First-principles data

Within HSE06+D3, trigonal Al2GeSe2 [P-3m1, #164] is found to have a calculated least direct gap of 1.54 eV, a calculated band gap with spin-orbit coupling of 0.73 eV, a density of 4.00 g/cm³ and an energy above competing phases of 37 meV/atom.
Within r2SCAN meta-GGA, orthorhombic Mn8CoNiPt6 [Cmmm, #65] is found to have a shear modulus of 93 GPa and a Young's modulus of 235 GPa.